DFT results

| Formula | Symmetry | System | Theory | Static dielectric constant κ | observed |
|---|---|---|---|---|---|
| gallium mononitride (GaN) | - | - | PBE | 10.9 | static permittivity = 9 (wurtzite) |
| hexagonal silver gallate (AgGaO<sub>2</sub>) | P6<sub>3</sub>/mmc | fixed AgAlO<sub>2</sub> cell | PBEsol | 11.6 | - |
| pyrochlore indium digermanate | - | under an applied pressure of 4 GPa | PBEsol | 18.2 | - |
| YScInN3 | P3m1 | - | PBEsol | 45.4 | - |